DFT results

ωB97M-V//ωB97X-D3(BJ) gives the gas-phase silylation Al(CH3CH(CH3)O)(CH3)2 + SiH4 → Al(CH3CH(CH3)O)(SiH3)(CH3) + CH4 (remark: not checked against measurements) an enthalpy of activation at 298 K (singlet pathway, from separated reactants) of 155.3 kJ/mol.
r2SCAN-D4//PBE0-D3(BJ) gives the gas-phase reaction Li(NEtMe) → LiH + MeN=CHMe (remark: not checked against measurements; the saddle lies below the separated products) a ΔH^‡(298 K), single step of 76.0 kJ/mol.
ωB97M-V//PBE0-D3(BJ) gives the gas-phase reaction WO2(NMe2)2 → WO2H(NMe2) + MeN=CH2 (remark: not checked against measurements) a ΔH^‡(298 K), single step of 214.7 kJ/mol, a one-step activation free energy at 298 K and 1 bar of 217 kJ/mol, a one-step activation free energy at 500 K and 1 bar of 218 kJ/mol and a one-step activation free energy at 700 K and 1 bar of 219 kJ/mol.
CCSD(T)//ωB97X-D3(BJ) (ωB97X-V for some structures) predicts that the gas-phase silylation reaction MoOCl4 + SiH4 → MoO(SiH3)Cl3 + HCl (remark: not checked against measurements; its basis overbinds saddles with such heavy atoms, so the barrier is probably too low) has an enthalpy of activation at 298 K (singlet pathway, from separated reactants) of 112.9 kJ/mol.
r2SCAN+rVV10//PBE0-D3(BJ) predicts that the gas-phase reaction SiH(CH3)3 → Si(CH3)2 + CH4 (remark: the same calculation in ωB97M-V missed its lab check on main-group barriers) has a ΔH‡_298 (single step) of 298.9 kJ/mol.
ωB97M(2)//PBE0-D3(BJ) gives the gas-phase reaction POCl3 + NH3 → POCl2(NH2) + HCl (remark: not checked against measurements; the barrier from the reactants' complex may be much higher) an enthalpy of activation, ΔH‡, at T = 298 K for a single step, with separated reactants as the zero of enthalpy of 103.7 kJ/mol.
r2SCAN-D4//ωB97X-D3(BJ) predicts that the gas-phase reaction Mo(CO)5 + cyclo[NHSiH2NHSiH2] → MoH(cyclo[NSiH2NHSiH2])(CO)5 (second reactant: a molecular model of a silazane ring of two Si; surface modeled: silicon nitride) (remark: not checked against measurements; a structure keeps a stray imaginary mode) has an enthalpy of activation at 298 K (singlet pathway, from separated reactants) of 79.8 kJ/mol.
ωB97M-V//PBE0-D3(BJ) gives the gas-phase reaction Zn(NEt2)2 + H2S → Zn(NEt2)(SH) + HNEt2 (remark: not checked against measurements; the reactants first form a complex; the barrier from the reactants' complex may be much higher) an enthalpy of activation, ΔH‡, at T = 298 K for a single step, with separated reactants as the zero of enthalpy of -1.9 kJ/mol, a single-step activation free energy from separated reactants at 298 K and 1 bar of 42 kJ/mol, a single-step activation free energy from separated reactants at 500 K and 1 bar of 74 kJ/mol and a single-step activation free energy from separated reactants at 700 K and 1 bar of 105 kJ/mol.
r2SCAN-D4//ωB97X-D3(BJ) gives the gas-phase abstraction Si(CH3)3(N(CH3)2) + CH3 → Si(CH3)3(N(CH2)(CH3)) + CH4 (remark: the same calculation in ωB97M-V missed its lab check on activation energies) a 298 K activation enthalpy for the doublet channel measured from the separated-reactant asymptote of 15.3 kJ/mol.
r2SCAN-D4//ωB97X-D3(BJ) gives the homogeneous gas reaction in which NiCl2 and Si2H6 swap ligands to yield NiHCl and SiH3SiH2Cl (remark: not checked against measurements; the saddle lies below the separated products) a TS enthalpy relative to isolated reactants (triplet surface, T = 298 K) of 19.3 kJ/mol.
ωB97M-V//PBE0-D3(BJ) predicts that the gas-phase reaction InBr3 + H2S → InBr2(SH) + HBr (remark: not checked against measurements; the saddle lies below the separated products; the barrier from the reactants' complex may be much higher) has an enthalpy of activation, ΔH‡, at T = 298 K for a single step, with separated reactants as the zero of enthalpy of 18.4 kJ/mol, a single-step activation free energy from separated reactants at 298 K and 1 bar of 61 kJ/mol, a single-step activation free energy from separated reactants at 500 K and 1 bar of 91 kJ/mol and a single-step activation free energy from separated reactants at 700 K and 1 bar of 120 kJ/mol.
CCSD(T)//PBE0-D3(BJ) predicts that the gas-phase reaction ZrCl3(NEt2) → ZrHCl3 + EtN=CHMe (remark: not checked against measurements; the saddle lies below the separated products) has a ΔH^‡(298 K), single step of 170.3 kJ/mol.
r2SCAN-D4//ωB97X-D3(BJ) gives the gas-phase oxidative addition Pt(CH3)2(CO)2 + HCl → PtH(CH3)2Cl(CO)2 (remark: the same calculation in ωB97M-V missed its lab check on activation energies) an enthalpy of activation at 298 K (singlet pathway, from separated reactants) of 139.0 kJ/mol.
CCSD(T)//ωB97X-D3(BJ) gives the gas-phase oxidative addition CuCl + CH3OH → CuH(CH3O)Cl (remark: the same calculation in ωB97M-V missed its lab check on activation energies; its basis overbinds saddles with such heavy atoms, so the barrier is probably too low) a TS enthalpy relative to isolated reactants (triplet surface, T = 298 K) of 271.6 kJ/mol.
CCSD(T)//PBE0-D3(BJ) gives the gas-phase reaction SiH3(vinyl) → SiH2 + C2H4 (remark: not checked against measurements) a ΔH^‡(298 K), single step of 280.8 kJ/mol.
ωB97M-V//PBE0-D3(BJ) predicts that the gas-phase reaction MoI4 + H2 → MoHI3 + HI (remark: not checked against measurements; oxidative addition wasn't searched) has an enthalpy of activation, ΔH‡, at T = 298 K for a single step, with separated reactants as the zero of enthalpy of 116.9 kJ/mol, a single-step activation free energy from separated reactants at 298 K and 1 bar of 146 kJ/mol, a single-step activation free energy from separated reactants at 500 K and 1 bar of 167 kJ/mol and a single-step activation free energy from separated reactants at 700 K and 1 bar of 187 kJ/mol.